Simulation summary

CHGNet 0.3.0 (machine-learned potential) predicts that Fe5Co3 [Im-3m] (+3% biaxial strain in the (111) plane) has an elastic strain energy of 17.73 meV atom⁻¹ and an avg. in-plane stress (+ = tension) of 8.130 GPa.
r²SCAN predicts that cubic BaSrNiSbO6 [F-43m, #216] (same cell size and shape as BaSrNiBiO6) has a calculated band gap Eg of 0.0 eV.
GGA-PBEsol predicts that tetragonal Mo9PtNiCu [P4mm, #99] (ε_biax = +1.6% in the (001) plane) has a perpendicular strain ε⊥ along the (001) normal of -2.458 %.
r²SCAN predicts that orthorhombic B4N3As [Pmm2, #25] (remark: doubtful: it includes the strain energy of another functional's geometry) has an E_f of -0.3 eV/atom.